DFT results

Formula & Space group & Functional & Result \\
\hline
orthorhombic Cr1 O5 S1 & Pnma & r2SCAN+U & Cr 3d PDOS at E_F (states/eV/Cr atom) 0.20; S 3p PDOS at E_F (states/eV/S atom) 0.001; O 2p PDOS at E_F (states/eV/O atom) 0.060 \\
monoclinic Ac3 Li2 Tl4 & C2/m & r2SCAN meta-GGA & Ac 6d PDOS at E_F (states/eV/Ac atom) 0.76; Ac 5f PDOS at E_F (states/eV/Ac atom) 0.067; Tl 6s PDOS at E_F (states/eV/Tl atom) 0.018; Tl 6p PDOS at E_F (states/eV/Tl atom) 0.30 \\
monoclinic Fe1 Mn2 Se4 & C2/m & r2SCAN meta-GGA & Mn 3d PDOS at E_F (states/eV/Mn atom) 0.19; Fe 3d PDOS at E_F (states/eV/Fe atom) 0.52; Se 4p PDOS at E_F (states/eV/Se atom) 0.27 \\
Cr4InGeC2 & P-6m2 & r2SCAN meta-GGA & Cr 3d PDOS at E_F (states/eV/Cr atom) 0.66; In 5s PDOS at E_F (states/eV/In atom) 0.031; In 5p PDOS at E_F (states/eV/In atom) 0.32; Ge 4s PDOS at E_F (states/eV/Ge atom) 0.041; Ge 4p PDOS at E_F (states/eV/Ge atom) 0.37; C 2p PDOS at E_F (states/eV/C atom) 0.080 \\
tetragonal Mo3 Zr1 & P4/mmm & r2SCAN meta-GGA & Zr 4d PDOS at E_F (states/eV/Zr atom) 0.47; Mo 4d PDOS at E_F (states/eV/Mo atom) 0.64 \\
tetragonal Au1 Sn2 Zr1 & P4/nmm & r2SCAN meta-GGA & Zr 4d PDOS at E_F (states/eV/Zr atom) 0.98; Au 5d PDOS at E_F (states/eV/Au atom) 0.11; Sn 5s PDOS at E_F (states/eV/Sn atom) 0.034; Sn 5p PDOS at E_F (states/eV/Sn atom) 0.27 \\
Zr2Fe3Ir & R-3m & r2SCAN meta-GGA & Zr 4d PDOS at E_F (states/eV/Zr atom) 0.71; Fe 3d PDOS at E_F (states/eV/Fe atom) 0.57; Ir 5d PDOS at E_F (states/eV/Ir atom) 0.29 \\
cubic Ca12 Sr1 Zn6 & Im3̄ & r2SCAN meta-GGA & Sr 4d PDOS at E_F (states/eV/Sr atom) 1.09; Ca 3d PDOS at E_F (states/eV/Ca atom) 0.65; Zn 3d PDOS at E_F (states/eV/Zn atom) 0.005 \\
Ni2Si & Pmmn & r2SCAN meta-GGA & Ni 3d PDOS at E_F (states/eV/Ni atom) 0.38; Si 3p PDOS at E_F (states/eV/Si atom) 0.19 \\
orthorhombic Rh5 Ti1 Zr6 & Immm & r2SCAN meta-GGA & Zr 4d PDOS at E_F (states/eV/Zr atom) 0.79; Ti 3d PDOS at E_F (states/eV/Ti atom) 0.63; Rh 4d PDOS at E_F (states/eV/Rh atom) 0.60 \\
Pd12CuAu6 & R-3 & r2SCAN meta-GGA & Pd 4d PDOS at E_F (states/eV/Pd atom) 1.02; Cu 3d PDOS at E_F (states/eV/Cu atom) 0.26; Au 5d PDOS at E_F (states/eV/Au atom) 0.20 \\
tetragonal Ga2 Pt1 Ti3 & P4/mmm & r2SCAN meta-GGA & Ti 3d PDOS at E_F (states/eV/Ti atom) 0.73; Pt 5d PDOS at E_F (states/eV/Pt atom) 0.14; Ga 4s PDOS at E_F (states/eV/Ga atom) 0.011; Ga 4p PDOS at E_F (states/eV/Ga atom) 0.12 \\
RhPd2Pt8 & C2/m & r2SCAN meta-GGA & Rh 4d PDOS at E_F (states/eV/Rh atom) 1.77; Pd 4d PDOS at E_F (states/eV/Pd atom) 1.19; Pt 5d PDOS at E_F (states/eV/Pt atom) 1.29 \\
orthorhombic Al1 Au2 & Pnma & r2SCAN meta-GGA & Au 5d PDOS at E_F (states/eV/Au atom) 0.047; Al 3p PDOS at E_F (states/eV/Al atom) 0.20 \\
rhombohedral Co1 Mg1 Sb1 & R3̄m & r2SCAN meta-GGA & Co 3d PDOS at E_F (states/eV/Co atom) 0.96; Sb 5s PDOS at E_F (states/eV/Sb atom) 0.027; Sb 5p PDOS at E_F (states/eV/Sb atom) 0.30 \\
orthorhombic Ge1 Mn5 Ru6 & Cmmm & r2SCAN meta-GGA & Mn 3d PDOS at E_F (states/eV/Mn atom) 0.28; Ru 4d PDOS at E_F (states/eV/Ru atom) 0.57; Ge 4s PDOS at E_F (states/eV/Ge atom) 0.018; Ge 4p PDOS at E_F (states/eV/Ge atom) 0.13 \\